[r²SCAN] ordered AlSb0.5P0.5 [I-42d]: λ (r2SCAN, 0.1 holes/atom) = 0.73, logarithmic average frequency of the Eliashberg function α²F(ω) from r2SCAN with 0.1 doped holes per atom = 12.9 meV, r2SCAN-based critical temperature for superconductivity in anisotropic theory under p-type doping of 0.1 holes per atom = 5.1 K, superconducting critical temperature Tc at a hole concentration of 0.1 per atom in r2SCAN = 5.0 K
[r²SCAN] ordered Hg0.2Cd0.8Te [R3m]: λ (r2SCAN, 0.1 holes/atom) = 0.24, logarithmic average frequency of the Eliashberg function α²F(ω) from r2SCAN with 0.1 doped holes per atom = 5.3 meV, r2SCAN-based critical temperature for superconductivity in anisotropic theory under p-type doping of 0.1 holes per atom = 0.0 K, superconducting critical temperature Tc at a hole concentration of 0.1 per atom in r2SCAN = 0.0 K
[r²SCAN] ordered CuIn0.5Ga0.5S2 [I-42m]: λ (r2SCAN, 0.1 holes/atom) = 0.17, logarithmic average frequency of the Eliashberg function α²F(ω) from r2SCAN with 0.1 doped holes per atom = 14.4 meV, r2SCAN-based critical temperature for superconductivity in anisotropic theory under p-type doping of 0.1 holes per atom = 0.0 K, superconducting critical temperature Tc at a hole concentration of 0.1 per atom in r2SCAN = 0.0 K
[r²SCAN] Bi2Sn2Te2S3 [P-3m1]: λ (r2SCAN, 0.1 holes/atom) = 1.71, logarithmic average frequency of the Eliashberg function α²F(ω) from r2SCAN with 0.1 doped holes per atom = 10.7 meV, r2SCAN-based critical temperature for superconductivity in anisotropic theory under p-type doping of 0.1 holes per atom = 18.9 K, superconducting critical temperature Tc at a hole concentration of 0.1 per atom in r2SCAN = 18.2 K